Relaxed structures from a DFT study of an adatom of Re on free-standing monolayer 2H-WS2

They can include metastable forms and reference structures, such as a clean host or a free molecule. Learned potentials proposed many of the starting structures, and made any amorphous part.

A slab (ReS72W36, net moment 1 μB), relaxed in HSE06:
109
Lattice="18.9535 0 0 -9.4768 16.4142 0 0 0 19" pbc="T T F"
S -0.028 1.819 6.924
S 15.769 1.831 6.947
S -1.566 4.622 6.906
S 14.194 4.559 6.948
S -3.157 7.317 6.941
S -4.727 10.029 6.943
S -6.289 12.742 6.925
S 9.458 12.751 6.941
S -7.802 15.466 6.858
S 7.85 15.477 6.918
S 3.101 1.849 7.003
S 6.292 1.833 6.998
S 9.461 1.826 6.996
S 12.619 1.825 6.983
S 1.567 4.495 7.02
S 4.714 4.547 7.013
S 7.871 4.554 7
S 11.032 4.554 6.978
S 0.02 7.3 6.975
S 3.154 7.271 7.008
S 6.298 7.281 7.005
S 9.453 7.285 6.98
S 12.622 7.294 6.953
S -1.558 10.038 6.963
S 1.598 10.032 6.995
S 4.738 10.023 7.007
S 7.877 10.019 6.984
S 11.046 10.02 6.952
S -3.131 12.767 6.954
S 0.024 12.772 6.986
S 3.177 12.772 7.005
S 6.327 12.764 6.998
S -4.705 15.506 6.95
S -1.564 15.509 6.982
S 1.589 15.507 6.998
S 4.745 15.513 7.005
W 9.517 16.333 8.37
W 15.82 0.03 8.535
W 11.047 2.739 8.546
W 14.206 2.748 8.52
W -1.614 2.796 8.464
W -3.168 5.488 8.486
W -0.009 5.471 8.528
W 9.462 5.468 8.545
W 12.625 5.476 8.516
W -4.742 8.211 8.503
W -1.577 8.212 8.516
W 7.888 8.201 8.549
W 11.048 8.204 8.518
W -6.312 10.935 8.497
W -3.151 10.942 8.511
W 0.009 10.946 8.54
W 9.476 10.937 8.517
W -7.878 13.656 8.463
W -4.725 13.67 8.498
W -1.569 13.679 8.532
W 7.925 13.695 8.524
W -6.306 16.403 8.494
W -3.155 16.41 8.536
W 9.48 0.003 8.552
W 12.641 0.013 8.555
W 1.467 2.656 8.584
W 4.701 2.725 8.563
W 7.879 2.732 8.557
W 3.135 5.444 8.569
W 6.298 5.461 8.567
W 1.579 8.205 8.552
W 4.729 8.197 8.567
W 3.167 10.946 8.562
W 6.322 10.942 8.558
W 1.592 13.684 8.556
W 4.757 13.691 8.562
S -6.314 12.761 10.045
S -7.882 15.479 10.002
S 3.092 1.775 10.102
S 6.294 1.809 10.11
S 9.47 1.826 10.11
S 12.643 1.844 10.102
S 15.846 1.864 10.101
S 1.524 4.508 10.107
S 4.713 4.54 10.128
S -1.606 4.585 10.052
S 7.889 4.555 10.115
S 11.057 4.569 10.093
S 14.215 4.58 10.065
S -3.167 7.298 10.059
S -0.015 7.294 10.09
S 3.14 7.279 10.121
S 6.313 7.29 10.12
S 9.48 7.297 10.095
S 12.636 7.301 10.069
S -4.738 10.03 10.062
S -1.585 10.03 10.08
S 1.577 10.033 10.11
S 4.743 10.029 10.12
S 7.912 10.032 10.1
S 11.065 10.032 10.067
S -3.161 12.761 10.072
S 0.002 12.767 10.101
S 3.173 12.776 10.118
S 6.353 12.784 10.104
S 9.513 12.769 10.058
S -4.743 15.485 10.067
S -1.581 15.496 10.099
S 1.586 15.51 10.113
S 4.763 15.528 10.104
S 7.942 15.589 10.128
Re -0.515 1.392 10.394
S 0.29 2.237 12.142

A slab (ReS72W36, charge +1, net moment 2 μB), relaxed in HSE06:
109
Lattice="18.9535 0 0 -9.4768 16.4142 0 0 0 19" pbc="T T F"
S 0.001 1.841 7.29
S 3.158 1.823 7.303
S 6.311 1.823 7.299
S 9.471 1.822 7.291
S 12.63 1.822 7.29
S 15.781 1.825 7.277
S -1.581 4.572 7.285
S 1.581 4.561 7.3
S 4.735 4.554 7.3
S 7.891 4.556 7.291
S 11.05 4.557 7.284
S 14.21 4.56 7.283
S -3.158 7.3 7.281
S 0.003 7.296 7.291
S 3.16 7.295 7.295
S 6.314 7.291 7.292
S 9.471 7.291 7.284
S 12.633 7.294 7.28
S -4.734 10.029 7.281
S -1.574 10.033 7.287
S 1.584 10.034 7.294
S 4.739 10.031 7.296
S 7.893 10.027 7.291
S 11.053 10.026 7.284
S -6.307 12.758 7.285
S -3.155 12.768 7.29
S 0.005 12.768 7.294
S 3.167 12.771 7.302
S 6.32 12.767 7.306
S 9.471 12.755 7.28
S -7.881 15.493 7.289
S -4.735 15.502 7.299
S -1.578 15.502 7.294
S 1.58 15.502 7.294
S 4.74 15.503 7.304
S 7.89 15.498 7.296
W 0.01 0.004 8.799
W 11.051 2.737 8.847
W 14.208 2.74 8.848
W 17.345 2.743 8.841
W 9.473 5.469 8.845
W 12.63 5.472 8.84
W 15.788 5.478 8.84
W -1.58 8.209 8.845
W 7.896 8.202 8.848
W 11.054 8.202 8.841
W 14.214 8.206 8.839
W -3.157 10.941 8.844
W 9.477 10.935 8.849
W 12.639 10.933 8.841
W 11.051 13.651 8.842
W 3.165 0.001 8.867
W 9.477 0 8.852
W 12.631 0.003 8.854
W 15.793 0.033 8.857
W 1.584 2.738 8.868
W 4.735 2.733 8.865
W 7.895 2.735 8.853
W -0.002 5.475 8.852
W 3.16 5.475 8.856
W 6.316 5.469 8.853
W 1.581 8.209 8.852
W 4.739 8.207 8.853
W 0.002 10.944 8.851
W 3.162 10.944 8.856
W 6.319 10.938 8.855
W -4.735 13.674 8.851
W -1.577 13.678 8.851
W 1.582 13.68 8.856
W 4.745 13.682 8.865
W 7.924 13.662 8.86
W -3.155 16.413 8.856
S 3.156 1.82 10.425
S 6.322 1.822 10.416
S 9.476 1.825 10.409
S 12.628 1.83 10.408
S 15.784 1.844 10.415
S -0.034 1.864 10.423
S -1.594 4.572 10.402
S 1.58 4.574 10.416
S 4.739 4.563 10.417
S 7.898 4.56 10.41
S 11.054 4.562 10.403
S 14.208 4.568 10.4
S -3.163 7.299 10.4
S -0.004 7.3 10.408
S 3.159 7.3 10.413
S 6.319 7.294 10.41
S 9.478 7.292 10.404
S 12.634 7.294 10.398
S -4.737 10.025 10.4
S -1.58 10.03 10.405
S 1.579 10.032 10.412
S 4.739 10.028 10.414
S 7.899 10.021 10.409
S 11.061 10.02 10.401
S -6.312 12.748 10.402
S 9.49 12.749 10.416
S -3.156 12.76 10.407
S 0.001 12.765 10.411
S 3.16 12.767 10.417
S 6.325 12.758 10.415
S -7.875 15.454 10.422
S -4.724 15.494 10.415
S -1.575 15.5 10.412
S 1.577 15.504 10.413
S 4.734 15.514 10.413
S 7.911 15.513 10.415
Re 0.032 0.018 11.723

A slab (ReS72W36, net moment 3 μB), relaxed in HSE06:
109
Lattice="18.9535 0 0 -9.4768 16.4142 0 0 0 19" pbc="T T F"
S 9.47 1.833 7.349
S 1.574 15.499 7.343
S 0.006 1.801 7.442
S 3.155 1.815 7.419
S 6.307 1.833 7.372
S 12.633 1.835 7.351
S 15.791 1.836 7.369
S 1.578 4.541 7.404
S -1.576 4.551 7.389
S 4.733 4.559 7.387
S 7.892 4.572 7.367
S 11.051 4.575 7.359
S 14.213 4.569 7.366
S -3.16 7.297 7.372
S 0.001 7.283 7.381
S 3.158 7.29 7.382
S 6.319 7.304 7.382
S 9.474 7.312 7.381
S 12.628 7.31 7.375
S -4.747 10.039 7.382
S -1.583 10.027 7.369
S 1.581 10.024 7.369
S 4.745 10.032 7.381
S 7.909 10.049 7.405
S 11.045 10.051 7.407
S -6.345 12.787 7.433
S -3.174 12.767 7.378
S -0.003 12.76 7.356
S 3.166 12.762 7.365
S 6.339 12.773 7.406
S -4.753 15.501 7.399
S -1.583 15.5 7.352
S 4.735 15.499 7.364
S 7.906 15.499 7.44
S 9.491 12.792 7.462
S -7.929 15.517 7.517
W 6.335 0.004 8.924
W 9.477 0.003 8.903
W 12.619 0.005 8.905
W 15.76 0.032 8.932
W 7.899 2.743 8.919
W 11.05 2.743 8.909
W 14.203 2.744 8.924
W 3.159 5.474 8.948
W 6.319 5.477 8.936
W 9.475 5.478 8.926
W 12.63 5.478 8.923
W 15.789 5.476 8.931
W -4.738 8.208 8.933
W -1.58 8.206 8.931
W 1.578 8.206 8.935
W 4.736 8.208 8.939
W 7.896 8.212 8.947
W 11.054 8.212 8.946
W -3.156 10.941 8.933
W 0 10.941 8.922
W 3.155 10.942 8.929
W -1.576 13.678 8.917
W 1.576 13.679 8.91
W 4.731 13.68 8.936
W 3.196 0.015 9
W 18.903 0.007 9.019
W 1.602 2.73 8.983
W 4.745 2.741 8.955
W 17.342 2.728 8.95
W -0.002 5.466 8.95
W -6.313 10.938 8.961
W 6.312 10.94 8.954
W 9.476 10.948 8.988
W -7.887 13.674 9.046
W -4.729 13.678 8.962
W 7.891 13.67 9.002
S 3.186 1.842 10.543
S 6.341 1.826 10.489
S 9.48 1.824 10.467
S 12.617 1.826 10.468
S 15.759 1.837 10.506
S -1.597 4.565 10.499
S 1.584 4.575 10.517
S 4.748 4.571 10.504
S 7.902 4.56 10.484
S 11.053 4.558 10.477
S 14.203 4.566 10.483
S -3.16 7.297 10.491
S -0.003 7.3 10.496
S 3.156 7.302 10.499
S 6.314 7.296 10.498
S 9.476 7.29 10.498
S 12.637 7.292 10.492
S -4.722 10.02 10.5
S -1.573 10.031 10.487
S 1.574 10.034 10.486
S 4.722 10.028 10.499
S 7.883 10.022 10.521
S 11.065 10.019 10.523
S -6.273 12.728 10.543
S 6.279 12.749 10.52
S -3.134 12.762 10.495
S 0.004 12.769 10.473
S 3.143 12.77 10.482
S -4.665 15.507 10.514
S -1.559 15.503 10.472
S 1.57 15.505 10.464
S 4.695 15.516 10.477
S -0.01 1.884 10.6
S 9.465 12.758 10.574
S 7.701 15.461 10.632
S -7.562 15.387 10.802
Re 9.543 16.269 11.657

A slab (ReS72W36, net moment 5 μB), relaxed in HSE06:
109
Lattice="18.9535 0 0 -9.4768 16.4142 0 0 0 19" pbc="T T F"
S 0 1.82 6.412
S 3.158 1.823 6.408
S 6.318 1.824 6.405
S 9.477 1.824 6.404
S 12.636 1.824 6.405
S 15.796 1.823 6.409
S -1.579 4.557 6.408
S 1.58 4.557 6.408
S 4.739 4.559 6.405
S 7.898 4.559 6.404
S 11.057 4.559 6.404
S 14.216 4.559 6.405
S -3.158 7.295 6.405
S 0 7.294 6.406
S 3.159 7.295 6.405
S 6.318 7.295 6.404
S 9.477 7.295 6.404
S 12.636 7.295 6.404
S -4.738 10.031 6.405
S -1.579 10.031 6.405
S 1.58 10.031 6.405
S 4.739 10.031 6.405
S 7.898 10.031 6.405
S 11.056 10.031 6.405
S -6.32 12.768 6.407
S -3.16 12.767 6.406
S 0 12.767 6.405
S 3.161 12.767 6.406
S 6.32 12.768 6.408
S 9.477 12.768 6.408
S -7.9 15.504 6.412
S -4.74 15.504 6.407
S -1.58 15.503 6.405
S 1.58 15.503 6.405
S 4.741 15.504 6.408
S 7.901 15.504 6.412
W 0 0 7.976
W 3.159 0.001 7.967
W 6.318 0.001 7.964
W 9.477 0 7.963
W 12.636 0.001 7.964
W 15.795 0.001 7.967
W -1.58 2.735 7.967
W 1.581 2.735 7.967
W 4.74 2.736 7.964
W 7.898 2.736 7.963
W 11.056 2.736 7.963
W 14.214 2.736 7.964
W -3.159 5.471 7.964
W 0 5.471 7.965
W 3.16 5.471 7.964
W 6.318 5.472 7.963
W 9.477 5.471 7.962
W 12.636 5.472 7.963
W -4.738 8.207 7.963
W -1.579 8.207 7.963
W 1.58 8.207 7.963
W 4.739 8.207 7.963
W 7.898 8.207 7.963
W 11.057 8.207 7.963
W -6.318 10.942 7.964
W -3.159 10.943 7.963
W 0 10.943 7.963
W 3.16 10.943 7.963
W 6.319 10.942 7.964
W 9.477 10.941 7.964
W -7.898 13.678 7.967
W -4.739 13.679 7.965
W -1.579 13.679 7.963
W 1.58 13.679 7.963
W 4.739 13.679 7.965
W 7.899 13.678 7.967
S 0 1.827 9.53
S 3.163 1.826 9.526
S 6.32 1.825 9.522
S 9.477 1.824 9.521
S 12.635 1.825 9.522
S 15.791 1.826 9.526
S -1.58 4.561 9.524
S 1.581 4.561 9.524
S 4.74 4.56 9.522
S 7.898 4.56 9.52
S 11.056 4.56 9.52
S 14.214 4.56 9.522
S -3.159 7.296 9.521
S 0 7.296 9.521
S 3.16 7.296 9.521
S 6.318 7.295 9.521
S 9.477 7.295 9.52
S 12.636 7.295 9.521
S -4.738 10.03 9.521
S -1.579 10.031 9.521
S 1.58 10.031 9.521
S 4.739 10.03 9.521
S 7.898 10.029 9.522
S 11.057 10.029 9.522
S -6.317 12.765 9.524
S -3.158 12.766 9.521
S 0 12.767 9.521
S 3.159 12.766 9.521
S 6.317 12.765 9.524
S 9.477 12.763 9.526
S -7.894 15.501 9.53
S -4.736 15.502 9.524
S -1.579 15.502 9.521
S 1.579 15.502 9.521
S 4.737 15.502 9.524
S 7.895 15.501 9.53
Re 0.003 0 12.596

A slab (ReS72W36, charge +1, net moment 6 μB), relaxed in rev-vdW-DF2:
109
Lattice="19.0394 0 0 -9.5197 16.4886 0 0 0 19" pbc="T T F"
S 0 1.822 7.106
S 3.173 1.832 7.073
S 6.346 1.833 7.058
S 9.521 1.833 7.052
S 12.695 1.834 7.058
S 15.867 1.833 7.073
S -1.589 4.573 7.069
S 1.589 4.572 7.068
S 4.761 4.579 7.058
S 7.933 4.58 7.051
S 11.106 4.581 7.051
S 14.279 4.58 7.058
S -3.175 7.327 7.054
S 0 7.322 7.058
S 3.174 7.326 7.054
S 6.347 7.328 7.051
S 9.519 7.328 7.051
S 12.692 7.328 7.052
S -4.763 10.077 7.055
S -1.588 10.077 7.052
S 1.588 10.077 7.052
S 4.762 10.077 7.054
S 7.935 10.076 7.058
S 11.104 10.076 7.058
S -6.355 12.826 7.069
S -3.179 12.829 7.058
S 0.001 12.827 7.052
S 3.18 12.829 7.058
S 6.355 12.827 7.069
S 9.52 12.824 7.073
S -7.942 15.577 7.106
S -4.766 15.579 7.069
S -1.588 15.575 7.055
S 1.589 15.575 7.055
S 4.767 15.58 7.07
S 7.943 15.578 7.106
W 6.352 0.003 8.636
W 9.52 0.002 8.629
W 12.689 0.004 8.637
W 4.768 2.753 8.641
W 7.936 2.75 8.629
W 11.105 2.751 8.63
W 14.272 2.754 8.641
W 0 5.495 8.641
W 3.178 5.5 8.636
W 6.35 5.497 8.629
W 9.52 5.496 8.627
W 12.689 5.498 8.63
W 15.861 5.5 8.636
W -1.588 8.245 8.629
W 1.588 8.245 8.629
W 4.761 8.243 8.628
W 7.933 8.241 8.629
W 11.105 8.241 8.63
W 14.277 8.244 8.629
W -3.174 10.992 8.63
W 0 10.993 8.627
W 3.174 10.992 8.629
W 6.347 10.987 8.636
W 9.519 10.983 8.641
W 12.692 10.986 8.637
W -4.762 13.742 8.641
W -1.586 13.742 8.63
W 1.587 13.743 8.63
W 4.763 13.742 8.641
W 0 0 8.687
W 3.186 0.011 8.658
W 15.855 0.012 8.658
W 1.603 2.754 8.658
W 17.438 2.755 8.658
W 7.937 13.724 8.658
W 11.104 13.723 8.658
S 3.197 1.846 10.232
S 6.358 1.836 10.212
S 9.52 1.834 10.206
S 12.682 1.837 10.212
S 15.844 1.847 10.233
S -1.595 4.6 10.221
S 1.595 4.599 10.221
S 4.769 4.589 10.211
S 7.936 4.582 10.205
S 11.103 4.582 10.205
S 14.27 4.59 10.212
S -3.176 7.335 10.207
S 0 7.334 10.208
S 3.175 7.334 10.207
S 6.347 7.327 10.205
S 9.519 7.324 10.205
S 12.691 7.328 10.206
S -4.756 10.072 10.208
S -1.586 10.078 10.204
S 1.586 10.077 10.204
S 4.756 10.072 10.207
S 7.93 10.064 10.212
S 11.108 10.064 10.212
S -6.334 12.807 10.221
S -3.169 12.823 10.208
S 0.001 12.824 10.204
S 3.169 12.823 10.208
S 6.335 12.807 10.221
S 9.52 12.798 10.233
S -4.739 15.571 10.221
S -1.58 15.572 10.208
S 1.581 15.573 10.208
S 4.74 15.572 10.221
S 0.001 1.887 10.257
S -7.886 15.545 10.257
S 7.886 15.545 10.258
Re 0 0.004 11.95

A slab (ReS72W36, net moment 3 μB), relaxed in rev-vdW-DF2:
109
Lattice="19.0394 0 0 -9.5197 16.4886 0 0 0 19" pbc="T T F"
S 14.274 4.574 7.349
S -3.17 7.332 7.337
S 12.687 7.325 7.339
S -4.755 10.078 7.338
S -1.579 10.081 7.346
S 0.005 1.816 7.448
S 3.154 1.818 7.441
S 6.326 1.833 7.392
S 9.509 1.83 7.367
S 12.691 1.829 7.364
S 15.864 1.833 7.375
S -1.58 4.579 7.364
S 1.589 4.555 7.402
S 4.751 4.562 7.392
S 7.921 4.573 7.369
S 11.096 4.574 7.352
S 0.008 7.322 7.36
S 3.175 7.321 7.37
S 6.341 7.32 7.367
S 9.509 7.323 7.353
S 1.594 10.078 7.359
S 4.764 10.078 7.367
S 7.93 10.077 7.366
S 11.098 10.075 7.351
S -6.345 12.832 7.368
S -3.175 12.835 7.361
S 0.005 12.83 7.359
S 3.186 12.831 7.371
S 6.359 12.835 7.384
S 9.521 12.824 7.38
S -4.782 15.586 7.405
S -1.592 15.577 7.37
S 1.59 15.574 7.366
S 4.775 15.577 7.383
S 7.956 15.585 7.424
S -7.948 15.586 7.457
W 9.521 -0.001 8.942
W 12.691 0.001 8.945
W 11.101 2.748 8.935
W 14.271 2.753 8.943
W 9.515 5.494 8.932
W 12.686 5.497 8.92
W 15.856 5.508 8.919
W -4.761 8.243 8.911
W -1.587 8.248 8.921
W 1.588 8.248 8.937
W 4.76 8.246 8.943
W 7.931 8.24 8.936
W 11.104 8.238 8.921
W -3.17 10.99 8.921
W 0.003 10.994 8.929
W 3.176 10.994 8.941
W 6.347 10.99 8.947
W 9.521 10.982 8.946
W 12.699 10.976 8.921
W -1.583 13.739 8.938
W 1.59 13.742 8.94
W 0.001 0.008 9.005
W 15.862 0.031 8.966
W 4.756 2.745 8.99
W 7.93 2.747 8.951
W 1.587 2.754 9.017
W 17.416 2.764 8.961
W -0.003 5.501 8.951
W 3.175 5.503 8.96
W 6.344 5.494 8.951
W -4.756 13.734 8.955
W 4.767 13.745 8.956
W 7.957 13.722 8.97
W 11.104 13.701 8.969
W -6.341 16.485 9.022
W -3.166 16.486 8.961
S 6.36 1.829 10.543
S 9.523 1.832 10.518
S 12.683 1.838 10.516
S 15.842 1.851 10.544
S -1.62 4.621 10.515
S 1.59 4.624 10.548
S 4.764 4.594 10.542
S 7.938 4.583 10.52
S 11.106 4.584 10.504
S 14.27 4.596 10.501
S -3.18 7.339 10.492
S -0.008 7.343 10.511
S 3.172 7.344 10.522
S 6.348 7.331 10.518
S 9.523 7.325 10.505
S 12.695 7.328 10.491
S -4.753 10.064 10.493
S -1.587 10.075 10.498
S 1.584 10.08 10.511
S 4.758 10.076 10.519
S 7.933 10.064 10.518
S 11.116 10.059 10.503
S -6.325 12.772 10.519
S -3.163 12.809 10.512
S 0.003 12.82 10.511
S 3.172 12.824 10.52
S 6.347 12.813 10.531
S 9.524 12.794 10.547
S -1.572 15.564 10.522
S 1.586 15.571 10.518
S 4.751 15.58 10.529
S 3.176 1.835 10.591
S 7.891 15.548 10.625
S -4.718 15.554 10.551
S -0.065 2.089 10.735
S -7.727 15.376 10.756
Re 0.129 0.064 11.663

A slab (ReS72W36, charge -1, net moment 2 μB), relaxed in rev-vdW-DF2:
109
Lattice="19.0394 0 0 -9.5197 16.4886 0 0 0 19" pbc="T T F"
S 6.338 1.833 7.346
S 9.519 1.832 7.337
S 12.7 1.833 7.345
S 4.756 4.573 7.346
S 7.931 4.579 7.337
S 11.107 4.579 7.337
S 14.283 4.573 7.345
S -3.171 7.328 7.335
S 0 7.321 7.341
S 3.171 7.327 7.335
S 6.346 7.328 7.337
S 9.52 7.33 7.337
S 12.693 7.328 7.336
S -4.76 10.078 7.335
S -1.586 10.077 7.333
S 1.586 10.076 7.333
S 4.76 10.078 7.335
S 7.938 10.083 7.345
S 11.102 10.083 7.345
S -3.18 12.828 7.341
S 0 12.824 7.333
S 3.18 12.828 7.34
S -1.589 15.572 7.335
S 1.588 15.572 7.335
S 0 1.799 7.416
S 3.172 1.832 7.362
S 15.867 1.832 7.361
S -1.581 4.571 7.353
S 1.581 4.57 7.354
S -6.352 12.834 7.353
S 6.352 12.834 7.353
S 9.52 12.825 7.361
S -7.961 15.589 7.415
S -4.771 15.573 7.354
S 4.771 15.573 7.353
S 7.962 15.589 7.415
W 3.182 0.025 8.943
W 15.858 0.025 8.942
W 1.612 2.743 8.943
W 4.76 2.748 8.934
W 7.934 2.748 8.914
W 11.106 2.748 8.913
W 14.279 2.748 8.932
W 17.427 2.743 8.942
W -3.175 5.503 8.915
W 0 5.495 8.926
W 3.174 5.502 8.916
W 6.347 5.497 8.914
W 9.52 5.496 8.911
W 12.692 5.497 8.913
W -4.758 8.245 8.909
W -1.586 8.247 8.91
W 1.586 8.247 8.91
W 4.758 8.245 8.91
W 7.933 8.244 8.913
W 11.107 8.244 8.913
W -6.342 10.988 8.915
W -3.171 10.992 8.91
W 0 10.992 8.908
W 3.171 10.992 8.91
W 6.342 10.988 8.915
W 9.52 10.992 8.933
W -4.761 13.741 8.926
W -1.585 13.739 8.911
W 1.585 13.739 8.91
W 4.761 13.741 8.925
W 7.951 13.721 8.942
W 11.089 13.72 8.942
W -3.167 16.487 8.916
W 0 16.486 8.91
W 3.167 16.487 8.915
W 0 0 8.997
S 3.179 1.836 10.533
S 6.355 1.83 10.495
S 9.52 1.83 10.486
S 12.684 1.83 10.494
S 15.859 1.836 10.531
S -1.6 4.596 10.5
S 1.599 4.596 10.5
S 4.762 4.589 10.495
S 7.934 4.581 10.487
S 11.105 4.581 10.486
S 14.277 4.589 10.494
S -3.173 7.335 10.487
S 0 7.335 10.489
S 3.173 7.335 10.488
S 6.345 7.33 10.486
S 9.52 7.327 10.486
S 12.695 7.329 10.485
S -4.754 10.073 10.487
S -1.584 10.078 10.485
S 1.585 10.078 10.485
S 4.754 10.074 10.487
S 7.927 10.07 10.494
S 11.112 10.07 10.494
S -6.34 12.805 10.5
S -3.167 12.821 10.489
S 0 12.822 10.485
S 3.168 12.821 10.489
S 6.34 12.806 10.499
S 9.52 12.817 10.532
S -4.74 15.576 10.501
S -1.581 15.569 10.488
S 1.581 15.569 10.487
S 4.741 15.576 10.499
S -0.001 1.992 10.694
S -7.796 15.492 10.693
S 7.796 15.494 10.693
Re 0 0 11.667
